Calculated properties

DFT-HSE06 predicts that V_O defect in the interface region of Al2O3 on GaN(0001) (interface 2 between GaN (N face, (000-1)) and amorphous Al2O3, 4.7 Å into the Al2O3, 3 Al nearest neighbours) (remark: one site in one model; includes a wider rearrangement of the stack; a lower structure may be missing; this method missed its lab check; includes rebonding) has an ε_vert(+1→+2) − E_VBM(GaN) of 1.00 eV, a reorganization energy in the final charge state, q = +1 → +2 of 1.67 eV and a mass-weighted structural difference between the equilibrium geometries in charge states +2 and +1 of 3.5 amu^½ Å.
DFT-HSE06 gives a dangling bond of N3≡Ga• type near the GaN(1-100)/SiO2 interface (located in GaN, interface 1 at a distance of 0.6 Å) (remark: one site in one model; this method failed its lab check on Si and SiC) an ε_vert(+1→0) − E_VBM(GaN) of 3.76 eV, a reorganization energy in the final charge state, q = +1 → 0 of 0.91 eV, an ε_vert(0→+1) − E_VBM(GaN) of 1.72 eV, a reorganization energy in the final charge state, q = 0 → +1 of 1.13 eV and a mass-weighted structural difference between the equilibrium geometries in charge states +1 and 0 of 3.7 amu^½ Å.
DFT-HSE06 gives interstitial H near Si3N4-covered polar faces of GaN (inside the a-Si3N4 film, 2.5 Å from its boundary with nitrogen-face GaN(000-1) (interface no. 2), bonding partners 1 N at net charge +1, 1 Si at net charge -1) (remark: one site in one model; one charge is only metastable; the H stays a proton, with its electrons on the stack's own atoms; this method missed its lab check; includes rebonding) an ε_vert(0→+1) − E_VBM(GaN) of 1.74 eV, a reorganization energy in the final charge state, q = 0 → +1 of 2.37 eV and a mass-weighted structural difference between the equilibrium geometries in charge states +1 and 0 of 5.8 amu^½ Å.
DFT-HSE06 predicts that V_N near the Al0.25Ga0.75N/GaN(0001) interface, with the Al0.25Ga0.75N pseudomorphic (6.2 Å into GaN from interface 2, N-face GaN (000-1) / Al0.25Ga0.75N, 4-fold Ga coordination) (remark: one site in one model; a metastable level; this method missed its lab check) has an ε_vert(+3→+2) − E_VBM(GaN) of 1.47 eV, a reorganization energy in the final charge state, q = +3 → +2 of 0.95 eV, an ε_vert(+2→+3) − E_VBM(GaN) of -0.33 eV, a reorganization energy in the final charge state, q = +2 → +3 of 0.85 eV and a mass-weighted structural difference between the equilibrium geometries in charge states +3 and +2 of 4.0 amu^½ Å.